Simulation summary

AlN, oxygen interstitial, charge state -2
functional: HSE
distance from O to Al (the 3 nearest Al): 1.79 Å
stretching force constant between O and Al (the 3 nearest Al): 10.9 eV/Å²
distance from O to N (the 3 nearest N): 2.33 Å
stretching force constant between O and N (the 3 nearest N): 9.1 eV/Å²
distance from O to N (the 4th to 6th nearest N): 2.40 Å
stretching force constant between O and N (the 4th to 6th nearest N): 7.5 eV/Å²

AlAs, oxygen-on-arsenic substitution, q = -1, O displaced from the lattice site after relaxation
functional: r²SCAN
distance from O to Al (the 2 nearest Al among the neighbors of O and of its starting site): 1.84 Å
stretching force constant between O and Al (the 2 nearest Al among the neighbors of O and of its starting site): 8.1 eV/Å²
distance from O to Al (the 3rd nearest Al among the neighbors of O and of its starting site): 1.98 Å
stretching force constant between O and Al (the 3rd nearest Al among the neighbors of O and of its starting site): 1.8 eV/Å²
distance from O to Al (the 4th nearest Al among the neighbors of O and of its starting site): 3.15 Å
stretching force constant between O and Al (the 4th nearest Al among the neighbors of O and of its starting site): 0.5 eV/Å²